{"formula": "In₂AlP₂Sb", "sg": "P3̄m1, no. 164", "xc": "PET-MAD-S 1.6 (machine-learned potential)", "C44 [GPa]": 29.20, "Hill-averaged Poisson ratio": 0.340, "longitudinal wave speed cL in a polycrystal [km/s]": 4.287, "vt (polycrystal) [km/s]": 2.112, "θD from elastic constants [K]": 254.2}
{"formula": "Hg₅SSe₂Te₂", "sg": "R3m, no. 160", "xc": "PET-MAD-S 1.6 (machine-learned potential)", "C44 [GPa]": 10.80}
{"formula": "Lu₂ScAlO₆", "sg": "R3, no. 146", "xc": "MACE-MPA-0 (machine-learned potential)", "C44 [GPa]": 84.82, "Hill-averaged Poisson ratio": 0.293, "longitudinal wave speed cL in a polycrystal [km/s]": 6.266, "vt (polycrystal) [km/s]": 3.389, "θD from elastic constants [K]": 493.4}
{"formula": "HgZnSe₂", "sg": "P3m1, no. 156", "xc": "Stillinger-Weber (force field)", "C44 [GPa]": 17.42, "Hill-averaged Poisson ratio": 0.331, "longitudinal wave speed cL in a polycrystal [km/s]": 3.573, "vt (polycrystal) [km/s]": 1.798, "θD from elastic constants [K]": 204.5}
{"formula": "InGaSbP", "sg": "R3m, no. 160", "xc": "PBE", "remark": "doubtful", "C44 [GPa]": 25.44, "Hill-averaged Poisson ratio": 0.280, "longitudinal wave speed cL in a polycrystal [km/s]": 4.161, "vt (polycrystal) [km/s]": 2.299, "θD from elastic constants [K]": 250.6}
{"formula": "CdHg2STe2", "sg": "P3m1", "xc": "Stillinger-Weber (force field)", "C44 [GPa]": 17.38, "Hill-averaged Poisson ratio": 0.324, "longitudinal wave speed cL in a polycrystal [km/s]": 3.151, "vt (polycrystal) [km/s]": 1.608, "θD from elastic constants [K]": 171.6}
{"formula": "AuCuSn₂", "sg": "P3m1, no. 156", "xc": "SevenNet-0 (machine-learned potential)", "C44 [GPa]": 19.38, "Hill-averaged Poisson ratio": 0.411}
{"formula": "In₃Al₂P₅", "sg": "R3m, no. 160", "xc": "PET-MAD-S 1.6 (machine-learned potential)", "C44 [GPa]": 31.86, "Hill-averaged Poisson ratio": 0.280, "Vickers hardness HV from an empirical formula [GPa]": 5.489, "longitudinal wave speed cL in a polycrystal [km/s]": 5.528, "vt (polycrystal) [km/s]": 3.054, "θD from elastic constants [K]": 353.3}